yttrium mononitride (P6_3/mmc, #194), carbon-for-nitrogen substitution (C_N), 1 out of 24 by AM05 (remark: doubtful: the moment doesn't fit the electron count, so bands are partly filled on this k-mesh) => total magnetization of the cell 0.750 μ_B, maximum atom-resolved spin moment 0.493 μ_B